formula	space group	case	functional	work function [eV]
(0001)-oriented shandite-type Rh3In2S2 surface	-	top layer In, then S	r2SCAN meta-GGA	4.4
(101)-oriented YRh3Si2 surface	Imma, No. 74	top layer 2 Si, then YRh2	r2SCAN meta-GGA	4.5